| Formula | Symmetry | Case | Functional | Remark | b(⁹¹Zr) (axial hf coupling, A∥ = a + 2b) [MHz] |
|---|---|---|---|---|---|
| monoclinic ZrO2 | P21/c | Nb on Zr's site next to a vacancy of O, charge +2, spin 1/2, on the O site with 3 Zr at a mean 2.09 Å, about C1 symmetry, nucleus: Zr with 6 O at 2.04 to 2.24 Å, 3.57 Å from the atom with the most spin | HSE06 | hardly checked against measurements for such a metal; the isotropic part lacks core polarization | -2.26 |
| ordered Hf0.5Zr0.5O2 | Pc, monoclinic | complex formed by La replacing Zr and Ta replacing Hf, polar orthorhombic phase, Hf and Zr in alternate (001) planes, charge -1, spin 1/2, about C1 symmetry, nucleus: Zr with 7 O at 2.04 to 2.26 Å, 3.45 Å from the atom with the most spin | DD-PBE0 on HSE06 geometries | hardly checked against measurements for such a metal; the isotropic part lacks core polarization | -0.43 |